Ba4SbSe2Br (I4/mmm, No. 139) by HISS => hole mass (harmonic mean over directions) 0.370 m_e
K2ZrWO6 (Fm-3m, No. 225) by WC (remark: doubtful) => hole mass (harmonic mean over directions) 1.841 m_e
Al3In3P4As2 (P3m1, No. 156) by r²SCAN => hole mass (harmonic mean over directions) 0.281 m_e, shear modulus (Hill average) 39.65 GPa, Young's modulus (Hill average) 101.0 GPa, elastic constant C11 134.2 GPa, elastic constant C12 47.57 GPa
Y2ZnGeN4 (I-4, No. 82) by TASK (remark: doubtful) => hole mass (harmonic mean over directions) 2.335 m_e